Computed values

Compound; Space group; Case; Method; Remark; Result; measured
cubic BAs; F-43m; ε_[001] = +2%, uniaxial; GW (G0W0@PBEsol); -; calculated lowest direct bandgap 3.965 eV; unstrained BAs (F-43m): smallest direct gap = 4.12 eV (298 K, ellipsometry)
Ba2LaSbO6; Fm-3m; -; r2SCAN meta-GGA; -; volume 16 Å³ per atom; -
Pb3Sn2SeTe4; R-3m; -; HSE06 hybrid DFT; -; volume 33 Å³ per atom; -
Ge4S3Te; C2/m; -; evGW0@r2SCAN; doubtful: the gap is so narrow that the bands may be crossed or inverted; calculated Eg 0.1 eV; -
TiNb3W2Al2; I4mm; -; PET-OMAD-S (machine-learned potential); -; "isotropic aggregate VS 2.746 km s⁻¹; Debye temperature ΘD from the average sound velocity 360.3 K"; -
rhombohedral La2MnNiO6; -; -; mBEEF; -; maximum atom-resolved spin moment 2.938 Bohr magnetons; La2MnNiO6 (double perovskite): ordered moment = 3 μB (ceramic, for Mn, neutron diffraction)
TlAlS2; I-4m2; at the lattice parameters of KAlS2; B3PW91; -; calculated Eg 2.6 eV; -
TaPd2Al; P4/mmm; biaxial ε∥ = +2%, (001) plane; PET-OMat-S (machine-learned potential); -; "strain energy Es 8.572 meV atom⁻¹; average of the two in-plane principal stresses (tension taken as positive) 4.114 GPa"; -
Nb6InSn; Pm-3; -1% uniaxial strain along [001]; HSE06 hybrid DFT; -; calculated Eg 0.0 eV; -
KLi2SbSe4; I-42m; -; PET-OMat-S (machine-learned potential); -; heat of formation -0.8 eV atom⁻¹; -
WMoSe4; P-6m2; -; r2SCAN+rVV10; -; volume 21 Å³ per atom; -
TiIrPt; P63/mmc; -; PET-OMAD-S (machine-learned potential); -; bulk modulus K 253 GPa; -
Cs2Na3AgF6; C2; -; DFT (PBEsol); -; "shear modulus (VRH average) 14.83 GPa; E_VRH 39.24 GPa; Voigt-Reuss-Hill Poisson ratio ν_VRH 0.323; longitudinal wave speed cL in a polycrystal 3.605 km s⁻¹; isotropic aggregate VS 1.843 km s⁻¹"; -
Ru5Al; P-6m2; -; OFR2; -; volume 13 Å³ per atom; -
BaSrCd2O2S2; P3m1; -; DFT (PBEsol); -; volume 22 Å³ per atom; -
Cd2HgZnSe3S; Pmm2; biaxial ε∥ = +2.4%, (001) plane; DFT (PBEsol); -; volume 26 Å³ per atom; -
CaSr3S4; P4/mmm; -; MGGAC; -; harmonic average of the effective mass of holes over crystal directions 0.617 m0; -
orthorhombic YInO3; -; ε_biax = +1.6% in the (010) plane, all other strains zero; r2SCAN+D3(BJ); -; "softest optical mode frequency at q = 0 (negative if unstable) -34.28 cm^-1; ε∞ (isotropic average) 4.265; directionally averaged long-wavelength refractive index 2.065"; -
Mg3Hg2O5; I4/mmm; -; DFT (PBEsol); doubtful: the cell is unstable against strain in DFT; "c11 236.9 GPa; c12 103.9 GPa; c13 67.66 GPa; c33 121.5 GPa; c44 -32.82 GPa"; -
TiMo5Pt2; P-4m2; -; DFT (PBEsol); -; softest optical mode frequency at q = 0 (negative if unstable) 92.40 cm^-1; -
Be4Te3Se; Amm2; biaxial ε∥ = +3%, (010) plane; HISS; -; volume 23 Å³ per atom; -
VTiSiC3; P3m1; +1.2% shear strain between [11-20] and [1-100]; r2SCAN meta-GGA; without LO-TO splitting; highest Γ-point phonon frequency 791 cm^-1; -
HfNbSi2C4; P3m1; -; r2SCAN meta-GGA; -; DOS near EF (about ±0.2 eV) 0.361 states/eV per atom; -
KLiMgSe2; I-4m2; -; HSE06 hybrid DFT; -; calculated lowest direct bandgap 3.626 eV; -
Ti3NbN4; Pmm2; -; r2SCAN meta-GGA; doubtful; heat of formation -1.5 eV atom⁻¹; -
Rb2SrSnPbSe4; Cm; -; DFT-LDA; doubtful; harmonic average of the effective mass of holes over crystal directions 0.744 m0; -
Ta2Al3; C2/m; -; r2SCAN+SOC; -; DOS near EF (about ±0.2 eV) 0.392 states/eV per atom; -
MgRuAgSi; F-43m; -; AM05; -; volume 14 Å³ per atom; -
Zn2TiSe2S2; Fmm2; -; HSE06 hybrid DFT; -; "calculated lowest direct bandgap 2.388 eV; harmonic average of the effective mass of holes over crystal directions 0.691 m0"; -
CaMgSeS; Amm2; ε_[010] = -3.6%, uniaxial; DFT (PBEsol); -; calculated Eg 2.3 eV; -
LaRu2B2; I4/mmm; -; WC; -; DOS near EF (about ±0.2 eV) 0.512 states/eV per atom; -
CsPdCl3; C2/m; -; DFT-LDA; -; softest optical mode frequency at q = 0 (negative if unstable) 32.10 cm^-1; -